La2Pt2Si3Ge (Amm2) by BEEF-vdW (remark: doubtful: it includes the strain energy of another functional's geometry) → LaPtSi2–LaPtGe2 mixing energy (Cmcm endmembers as reference) -18.35 meV atom⁻¹